AM05 predicts that the (010) surface of AuAg4Sn (Amm2) (9.2 Å film) has a workfunction of 4.18 eV.
DFT-LDA gives the (0 1 0) surface plane of monoclinic YSc5S6 (C2/m) (16.5 Å film) a workfunction of 3.37 eV.